Calculated properties

When the reaction triazole → C2H2N3* + H* (by N-H scission, opening one of the surface's Si-O bonds; triazole = 1,2,4-triazole) on amorphous SiO2 with 4.1 OH per nm² (1.45 nm² cell, gas at 10 Pa) is calculated with transition-state theory on r²SCAN+rVV10 (remark: this method missed its lab check on sticking probabilities; one patch of a glass that a learned potential made; the product can fall back, so it assumes a further step that takes 1 s; the slab has a lower form; with estimated vibrations), the lg(r_net / s⁻¹) per site, competing pathways excluded, T = 150 °C is -15.2, the lg(r_net / s⁻¹) per site, competing pathways excluded, T = 250 °C is -14.3, the lg(r_net / s⁻¹) per site, competing pathways excluded, T = 350 °C is -14.4 and the lg(r_net / s⁻¹) per site, competing pathways excluded, T = 450 °C is -14.5. When a Si atom (bonded to 3 O at 1.54 to 1.56 Å; 2.2 Å from the defect's centre; 3.6 Å into the amorphous SiO2 from the interface) at an O vacancy (charge +2; 3.1 Å into the amorphous SiO2 from the interface) in a stack of HfO₂ on SiO₂ (both amorphous) is calculated with r²SCAN ΔSCF on HSE06 geometries (remark: atoms' shifts narrowly missed their lab check; one small model of the interface; includes a wider rearrangement of the stack; a final state kept from drawing electrons into an empty level; the frozen core made Si's shifts 12% too large in test molecules; not converged with the cell's size), the Si 2p XPS peak shift toward higher binding energy from the average position inside the amorphous SiO₂ before the defect is introduced is 2.08 eV. When the gas-phase dissociative ionization e⁻ + GaF3(py) → GaF3 + pyridine⁺ + 2 e⁻ (py: pyridine) is calculated with r²SCAN-D4//ωB97X-D3(BJ) (remark: not checked against measurements), the minimum energy thermochemically required for the reaction at 0 K is 10.60 eV. When an isolated neutral F–Xe atom pair (lowest electronic state found, head-on collision, by centre-of-mass energy) is calculated with scalar-relativistic ωB97M-V (remark: not checked against measurements), the closest-approach distance at 1 eV is 1.820 angstrom, the closest-approach distance at 3 eV is 1.651 angstrom, the closest-approach distance at 10 eV is 1.420 angstrom, the closest-approach distance at 30 eV is 1.198 angstrom, the closest-approach distance at 100 eV is 0.956 angstrom and the closest-approach distance at 300 eV is 0.725 angstrom.